rhombohedral Ti₇C₃N₄ [R3̄m, #166]
functional: DFT (LDA)
density of states within about 0.4 eV of the Fermi level: 0.330 states/eV per atom

rhombohedral intermetallic TiNiAl₅ [R3m, #160]
functional: TM
density of states within about 0.4 eV of the Fermi level: 0.529 states/eV per atom

hexagonal titanium molybdenum nitride TiMo₇N₈ [P6̄m2, #187], point defect Sb(Mo) (site 3 of 4), 4.76% Sb
functional: r2SCAN+SOC
density of states within about 0.4 eV of the Fermi level: 0.383 states/eV per atom

tetragonal intermetallic WPd₆Zn [P4/mmm, #123], point defect Pd(W)⁰, 32-atom cell
functional: HSEsol
density of states within about 0.4 eV of the Fermi level: 0.407 states/eV per atom

orthorhombic tungsten diphosphide, point defect Na(W), 1 in 12
functional: DFT-HSE06
density of states within about 0.4 eV of the Fermi level: 0.143 states/eV per atom

tetragonal intermetallic La₆AlBi [P4/mmm, #123]
functional: MS-B86bl
density of states within about 0.4 eV of the Fermi level: 1.187 states/eV per atom

HfFe4Pt [F-43m]
functional: DFT-HSE06
density of states within about 0.4 eV of the Fermi level: 0.527 states/eV per atom
spin polarisation near the Fermi level: -31.25 %
largest spin moment on one atom: 2.883 μB

tetragonal intermetallic ZrAg₅ [P4/mmm, #123], point defect Cu(Ag) (site 3 of 3), 1 in 20
functional: DFT-HSE06
density of states within about 0.4 eV of the Fermi level: 0.446 states/eV per atom

orthorhombic hafnium tungsten ruthenium oxide HfW₂RuO₈ [Cmm2, #35]
functional: r2SCAN+rVV10
density of states within about 0.4 eV of the Fermi level: 0.324 states/eV per atom

orthorhombic intermetallic Pd₅Ni₄ [Immm, #71]
functional: DFT-PBEsol
density of states within about 0.4 eV of the Fermi level: 1.459 states/eV per atom
spin polarisation near the Fermi level: -57.52 %
largest spin moment on one atom: 0.840 μB

tetragonal calcium tin phosphide Ca₄SnP [P4/mmm, #123], point defect Bi(Sn), 1 in 4
functional: TM
density of states within about 0.4 eV of the Fermi level: 0.407 states/eV per atom

C11b molybdenum digermanide, point defect Pb(Ge), 1 in 18
functional: OFR2
remark: doubtful: the average over energy may be far from the value at the Fermi level itself, and can even change the other way
density of states within about 0.4 eV of the Fermi level: 0.251 states/eV per atom

Zr2MoB6 [P6/mmm], neutral Zr vacancy, 27-atom cell
functional: DFT-r2SCAN
density of states within about 0.4 eV of the Fermi level: 0.283 states/eV per atom

Cr4AgZnS8 [I-4m2], neutral Zn-on-Cr antisite, 28-atom cell
functional: DFT-PBEsol
density of states within about 0.4 eV of the Fermi level: 0.407 states/eV per atom
spin polarisation near the Fermi level: 81.36 %
net spin moment of the cell: 18.02 μB
largest spin moment on one atom: 2.615 μB

tetragonal barium platinum gold arsenide BaPtAuAs₂ [P4/nmm, #129], point defect Pt(As)⁰ (5-fold site), 30-atom cell
functional: DFT-PBEsol
density of states within about 0.4 eV of the Fermi level: 0.391 states/eV per atom

cubic BaNbO₃, point defect Rb(Ba), 1 in 8
functional: optB88-vdW
density of states within about 0.4 eV of the Fermi level: 0.265 states/eV per atom